First-principles data

According to DFT-r2SCAN, Ni2AgIn2 (space group P4/mbm) has a closest Ni–In contact distance of 2.59 angstrom and a closest Ni–Ag contact distance of 2.82 angstrom.